Within r²SCAN, an O atom (bonded to 1 In, 1 Ga and 2 Zn; 2.88 Å from the defect) at interstitial H (charge -1; as H on metal; nearest metals In at 1.7 Å, Zn at 2.5 Å, Ga at 2.7 Å, Ga at 2.7 Å and Ga at 3.6 Å) in a-InGaZnO₄ (cooling rate 3 K/ps) (remark: such values missed their lab check; a learned potential made the glass; usually not the lowest form at this charge; includes a lasting rearrangement of the glass) is found to have an electric quadrupole coupling constant C_Q of the O-17 nucleus of 2.92 MHz and a η (EFG) of 0.69.